bare Al(111), surface Al atom (bonded to 6 Al, and to C of the adsorbate; 0.6 Å above the adsorbate-free surface's top heavy atom) beside the adsorbed product of the step AlMe3 → AlMe2* + Me*, coverage 0.91 per nm²
functional: RPBE ΔSCF on r2SCAN+rVV10 geometries
remark: its lab check passed, but had no case like this; the product may have lower forms
Al 2p3/2 binding energy (referenced to the Fermi level, calibrated to one measured line): 72.61 eV
Al 2p3/2 CLS relative to the substrate component: -0.03 eV